Calculated properties

the Mo(NH2)2Cl3 + NH3 → Mo(NH2)3Cl2 + HCl protolysis transition state in the gas phase (doublet path) was studied in ωB97X-D3(BJ), where its Mo-Cl distance (breaking bond) equals 3.63 Å, its Mo-Cl Mayer bond order (breaking bond) equals 0.10, its H-N distance (breaking bond) equals 1.37 Å, its H-N Mayer bond order (breaking bond) equals 0.34, its Mo-N distance (forming bond) equals 2.03 Å and its Mo-N Mayer bond order (forming bond) equals 0.89.

Cl on O's site next to La on Zr's site in monoclinic ZrO2 (P21/c) (charge -1, spin 1/2, on the O site with 3 Zr at a mean 2.09 Å, about C1 symmetry, nucleus: Zr with 7 O at 2.05 to 2.28 Å, 5.57 Å from the atom with the most spin) was studied in PBEsol on HSE06 geometries (remark: not checked against measurements), where its quadrupole coupling eQVzz/h of ⁹¹Zr equals -25.3 MHz.

Within binary-encounter-Bethe (BEB) theory on G0W0 levels//ωB97X-D3(BJ), gaseous Nb(O)Et3 (name: triethyloxoniobium) (remark: not checked against measurements) is found to have a total electron-impact ionization cross section at 10 eV of 0.181 Å², a total electron-impact ionization cross section at 12 eV of 1.07 Å², a total electron-impact ionization cross section at 15 eV of 3.78 Å², a total electron-impact ionization cross section at 20 eV of 9.58 Å², a total electron-impact ionization cross section at 30 eV of 17.7 Å² and a total electron-impact ionization cross section at 50 eV of 24.1 Å².

Within r²SCAN+rVV10, a 5-atom rhodium nucleus on the clean IrO2(110) surface (lowest flat-lying form) (remark: the thin slab distorts) is found to have a shortest Rh-Rh distance within the cluster of 2.46 Å, a shortest distance to a surface O atom of 2.02 Å, a net Bader charge on the cluster of 1.87 e, a net Hirshfeld spin moment on the cluster of 3.4 μB and an adhesion energy against the free cluster frozen in this shape (positive if bound) of 12.61 eV.